Calculated properties

compound, symmetry, case, functional, ΔEf [eV]
monoclinic Ni₄O₅Zn, C2/m, "V_O× defect, μ_O at the O-rich limit", r2SCAN, 3.91